Calculated properties

Formula & Space group & Theory & Remark & Result \\
\hline
MgZn$_{2}$HgSTe$_{3}$ & Pm, monoclinic & GGA-PBEsol & - & Voigt–Reuss–Hill shear modulus 18.29 GPa; isotropic Young's modulus in the Voigt–Reuss–Hill (VRH) scheme 48.59 GPa; highest Γ-point phonon frequency of the simulation cell 336.9 cm^-1; formation energy referenced to the Pm phases of MgZn$_{3}$STe$_{3}$ and MgHg$_{3}$STe$_{3}$ -3.855 meV atom⁻¹; VRH Poisson's ratio 0.329; longitudinal wave speed c$_{L}$ in a polycrystal 3.563 km s⁻¹ \\
K$_{5}$NaP$_{2}$ & P3m1, trigonal & SevenNet-0 (machine-learned potential) & doubtful: the cell is unstable against strain in DFT & Voigt–Reuss–Hill shear modulus 4.19 GPa; isotropic Young's modulus in the Voigt–Reuss–Hill (VRH) scheme 11.57 GPa; VRH Poisson's ratio 0.380; longitudinal wave speed c$_{L}$ in a polycrystal 3.562 km s⁻¹; transverse wave speed c$_{T}$ in a polycrystalline solid 1.568 km s⁻¹; Debye temperature derived from elastic moduli 162.4 K \\
TlCrVI$_{6}$ & P312, trigonal & MACE-MPA-0 (machine-learned potential) & - & Voigt–Reuss–Hill shear modulus 7.01 GPa; isotropic Young's modulus in the Voigt–Reuss–Hill (VRH) scheme 17.97 GPa; elastic constant C$_{11}$ 31.55 GPa; elastic constant C$_{12}$ 11.83 GPa; elastic constant C$_{13}$ 9.50 GPa; elastic constant C$_{33}$ 12.94 GPa \\
Ag$_{2}$InGaTe$_{4}$ & I$\bar{4}$2m, tetragonal & GGA-PBEsol & - & Voigt–Reuss–Hill shear modulus 15.38 GPa; isotropic Young's modulus in the Voigt–Reuss–Hill (VRH) scheme 41.58 GPa; elastic constant C$_{11}$ 59.06 GPa; elastic constant C$_{12}$ 40.27 GPa; elastic constant C$_{13}$ 40.65 GPa; elastic constant C$_{33}$ 60.41 GPa \\
AcLaTl2Te2Se2 & P2/m & SevenNet-l3i5 (machine-learned potential) & - & Voigt–Reuss–Hill shear modulus 12.33 GPa; isotropic Young's modulus in the Voigt–Reuss–Hill (VRH) scheme 31.99 GPa; highest Γ-point phonon frequency of the simulation cell 116.5 cm^-1; formation energy referenced to the P2/m phases of AcLaTl$_{2}$Se$_{4}$ and AcLaTl$_{2}$Te$_{4}$ 19.74 meV atom⁻¹; VRH Poisson's ratio 0.298; longitudinal wave speed c$_{L}$ in a polycrystal 2.557 km s⁻¹ \\
Ti$_{3}$VFe$_{4}$ & P4/mmm, tetragonal & MACE-MPA-0 (machine-learned potential) & - & Voigt–Reuss–Hill shear modulus 92.18 GPa; isotropic Young's modulus in the Voigt–Reuss–Hill (VRH) scheme 234.7 GPa; elastic constant C$_{11}$ 297.7 GPa; elastic constant C$_{12}$ 103.1 GPa; elastic constant C$_{13}$ 108.0 GPa; elastic constant C$_{33}$ 319.2 GPa \\
MgLaPdAg & R3m, rhombohedral & PET-OMAD-S (machine-learned potential) & - & Voigt–Reuss–Hill shear modulus 20.75 GPa; isotropic Young's modulus in the Voigt–Reuss–Hill (VRH) scheme 55.64 GPa; elastic constant C$_{11}$ 91.94 GPa; elastic constant C$_{12}$ 54.12 GPa; elastic constant C$_{13}$ 38.49 GPa; elastic constant C$_{33}$ 82.06 GPa \\
Sc$_{2}$Cu$_{3}$AgAl$_{6}$ & P$\bar{6}$m2, hexagonal & PET-OMAD-S (machine-learned potential) & - & Voigt–Reuss–Hill shear modulus 63.17 GPa; isotropic Young's modulus in the Voigt–Reuss–Hill (VRH) scheme 156.8 GPa; highest Γ-point phonon frequency of the simulation cell 497.4 cm^-1; formation energy referenced to the P6/mmm phases of ScCu$_{2}$Al$_{3}$ and ScAg$_{2}$Al$_{3}$ 6.744 meV atom⁻¹; VRH Poisson's ratio 0.241; longitudinal wave speed c$_{L}$ in a polycrystal 6.243 km s⁻¹ \\
TaV$_{3}$O$_{10}$ & P1, triclinic & CHGNet 0.3.0 (machine-learned potential) & - & Voigt–Reuss–Hill shear modulus 35.90 GPa; isotropic Young's modulus in the Voigt–Reuss–Hill (VRH) scheme 90.61 GPa; highest Γ-point phonon frequency of the simulation cell 943.0 cm^-1; formation energy referenced to the C2/c phases of Ta$_{2}$O$_{5}$ and V$_{2}$O$_{5}$ 3.043 meV atom⁻¹; VRH Poisson's ratio 0.262; longitudinal wave speed c$_{L}$ in a polycrystal 4.656 km s⁻¹ \\
Hf$_{2}$Mn$_{3}$Fe & P6$_{3}$/mmc, hexagonal & PET-OMat-S (machine-learned potential) & - & Voigt–Reuss–Hill shear modulus 54.26 GPa; isotropic Young's modulus in the Voigt–Reuss–Hill (VRH) scheme 146.3 GPa; elastic constant C$_{11}$ 217.0 GPa; elastic constant C$_{12}$ 127.8 GPa; elastic constant C$_{13}$ 123.9 GPa; elastic constant C$_{33}$ 260.5 GPa \\
HgZnS$_{2}$ & I$\bar{4}$2d, tetragonal & PET-OMAD-S (machine-learned potential) & - & Voigt–Reuss–Hill shear modulus 23.85 GPa; isotropic Young's modulus in the Voigt–Reuss–Hill (VRH) scheme 63.98 GPa; elastic constant C$_{11}$ 86.18 GPa; elastic constant C$_{12}$ 58.61 GPa; elastic constant C$_{13}$ 57.73 GPa; elastic constant C$_{33}$ 84.09 GPa \\
Sc$_{2}$Ta$_{3}$C$_{4}$ & C2/m, monoclinic & MACE-MPA-0 (machine-learned potential) & - & Voigt–Reuss–Hill shear modulus 130.1 GPa; isotropic Young's modulus in the Voigt–Reuss–Hill (VRH) scheme 321.3 GPa; VRH Poisson's ratio 0.235; longitudinal wave speed c$_{L}$ in a polycrystal 6.176 km s⁻¹; transverse wave speed c$_{T}$ in a polycrystalline solid 3.634 km s⁻¹; Debye temperature derived from elastic moduli 513.2 K \\